Computed values

CuZn2GaTe4 (I-42m) was studied in HSE06, where its calculated band gap equals 1.70 eV.
Mg2Pt3Si (R-3m, #166) was studied in HSE06, where its calculated band gap equals 0.00 eV.
rock salt titanium monocarbide (Fm-3m, #225) (NSP calculation) was studied in r²SCAN+rVV10, where its calculated band gap equals 0.00 eV.
Measurements on Mg2SiO4 (forsterite, Pnma) find a band gap of 7.8 eV. wadsleyite (Mg2SiO4) (Imma) was studied in HSE06, where its calculated band gap equals 6.63 eV.
Mg31ZrC48 (Cm, #8) was studied in r2SCAN, where its calculated band gap equals 0.38 eV.
MgCd4S5 (I-4, #82) was studied in HSE06, where its calculated band gap equals 2.59 eV.
Mg8Cd4Zn3SnS16 (I-4m2, #119) was studied in r²SCANh, where its calculated band gap equals 1.69 eV.
Bi2OSe2 (P4/nmm, #129) was studied in HSE06, where its calculated band gap equals 1.12 eV.
Within HSE06, ScHf3N2 (P63/mmc, #194) is found to have a calculated band gap of 0.00 eV.
AcSiSe3 (P21/c, #14) was studied in DD-r²SCANH with spin-orbit coupling, where its calculated band gap equals 3.63 eV.
Ag16HfSi7S24 (P1, #1) was studied in r²SCANh, where its calculated band gap equals 2.42 eV.
Zn5TeSe4 (I-4m2, #119) was studied in DD-r²SCANH with spin-orbit coupling, where its calculated band gap equals 2.26 eV.